formula	space group	case	method	remark	result
Cs2Te3	#36	tellurium-site vacancy, site 8b at 0.25 0.33 0.85	r2SCAN+rVV10 with HSE06 band edges	-	no. of unpaired electrons for defect charge +2 0.00; no. of unpaired electrons for defect charge +1 1; no. of unpaired electrons for defect charge 0 0.00
BeGeAsP	Cc	(010) surface, ending in GeAs over BeP, from the bulk band edges	HSE	-	ionization potential 5.5 eV
AgBiS2	#166	native silver interstitial	r2SCAN with HSE06 band edges	-	(+/0) charge transition level above the VBM 1.11 eV; donor ionization energy (+/0) 0.00 eV
Ca2NiN2	#139	(110) surface, Ca2NiN2 termination above Ca2NiN2, from the bulk band edges	HSE	-	ionization potential 4.5 eV
Zr5GaSn3	P63/mcm	Zr migration by the vacancy mechanism, path: the easiest	r2SCAN on a learned potential's paths	-	diffusion energy barrier 1.78 eV
LiHgI3	#36	-	HSE	-	calculated 1L band gap 2.83 eV
BaSc2Si3O10	#11	(100) surface, 2 O termination above O	r²SCAN	-	E − E_VBM of occupied surface states 0.60 eV; depth of empty surface states below the conduction band minimum 0.54 eV; tensile surface stress τ averaged over in-plane directions 1.7 N/m
Li2CdSiS4	#31	silicon-site vacancy	r2SCAN with HSE06 band edges	further charges may be stable	(2-/4-) charge transition level above the VBM 3.65 eV; (2-/4-) charge transition level below the CBM 0.22 eV
Ca3YV4O12	#6	-	r²SCAN	-	enthalpy of formation -3.1 eV per atom
YTiSi	#129	neutral yttrium-site vacancy, Y-rich	r²SCAN	-	formation energy before relaxation 3.79 eV; change in net magnetic moment 3.3 μB
ZrSi2	#62	neutral silicon-site vacancy, site 4c at 0.17 0.25 0.82, Si-rich	r²SCAN	-	energy of formation 1.5 eV
alpha-Y2Si2O7	-	(001) surface, O termination above 2 O, from the bulk band edges	HSE	-	electron affinity χ 0.8 eV
RbLiThS3	#63	Li_i migration, ion charge: 1, path: the easiest that leads in all three directions	r2SCAN+rVV10 on a learned potential's paths	-	3D migration barrier 1.32 eV
C2H10AlB5N2O10	#7	(100) surface, H termination above OH2, from the bulk band edges	HSE	-	electron affinity χ 0.1 eV
Rb2Mg5As4	#63	native rubidium interstitial	r2SCAN+rVV10 with HSE06 band edges	-	(+/0) charge transition level above the VBM 2.09 eV; donor ionization energy (+/0) 0.02 eV
W2MoSe2S4	#187	selenium-site vacancy	HSE	-	acceptor ionization energy (0/-) 1.35 eV; (0/-) charge transition level below the CBM 0.12 eV